Computed values

Zr3GaO (space group Cmcm, #63), (100)-oriented surface, 3.5 Å film by r2SCAN meta-GGA -> surface energy 1.77 J/m²
Ni4CuAl5 (space group P4/mmm, #123), (101)-oriented surface, 8.5 Å film by HSE06 hybrid DFT (remark: doubtful: it includes the strain energy of another functional's geometry) -> surface energy 2.28 J/m²
Ta2Pd3 (space group I4/mmm, #139), (110)-oriented surface, 4.0 Å film by r2SCAN+SOC (remark: doubtful: it includes the strain energy of another functional's geometry) -> surface energy 2.26 J/m²
Nb2W6Mo3 (space group C2/m, #12), (110)-oriented surface, 8.8 Å film by DFT-LDA (remark: doubtful: it includes the strain energy of another functional's geometry) -> surface energy 3.53 J/m²
rock-salt NaCl (space group Fm-3m), (001) surface, 11.2 Å film by DFT (PBEsol) -> surface energy 0.17 J/m² [experimental value: surface energy = 0.3 J/m² ((001) face, extrapolated to 0 K, cleavage or contact angle)]
MgGaAs (space group C2), (100) surface, 11.1 Å film by MACE-MPA-0 (machine-learned potential) (remark: doubtful) -> surface energy 0.41 J/m²
TiNb2Mo3 (space group P4/mmm, #123), (101)-oriented surface, 12.0 Å film by r2SCAN meta-GGA -> surface energy 2.85 J/m²
La2Sc3 (space group R-3m, #166), (11-20)-oriented surface, 3.4 Å film by DFT (PBEsol) -> surface energy 1.18 J/m²
LaAlSi2 (space group P-3m1, #164), (11-20)-oriented surface, 8.3 Å film by rev-vdW-DF2 (remark: doubtful: it includes the strain energy of another functional's geometry) -> surface energy 1.08 J/m²
SrZrO3 (space group C2/c, #15), (001)-oriented surface, 11.1 Å film by r2SCAN meta-GGA -> surface energy 1.06 J/m²
SrLa4Ag5 (space group P4/mmm), (110) surface, 5.3 Å film by DFT (PBEsol) (remark: doubtful: the cells may differ in a second way, such as a distortion that only some of them made, so their differences needn't come from the stated change) -> surface energy 0.79 J/m²
Nb5Cr4Fe (space group P4/mmm, #123), (110)-oriented surface, 8.6 Å film by HSE06 hybrid DFT (remark: doubtful: it includes the strain energy of another functional's geometry) -> surface energy 1.96 J/m²